Simulation summary

Formula; Functional; Conduction-band edge of Si0.1875Ge0.8125 above that of Si [eV]; Valence-band edge of Si above that of Si0.1875Ge0.8125 [eV]; Calculated band gap of Si [eV]; Calculated band gap of Si0.1875Ge0.8125 [eV]
Si/Si0.1875Ge0.8125 on Si0.75Ge0.25(001); HSE06+SOC; 0.455; -0.725; 0.961; 0.692